crystal	space group	functional	result
MgZnAg4Si2S8	Amm2, #38	r2SCAN	CBM effective mass 0.24 mₑ
CoNi3Pt4Se16	P1, #1	PBEsol	density of states N(E) averaged over approximately E_F ± 0.4 eV 0.373 states/eV per atom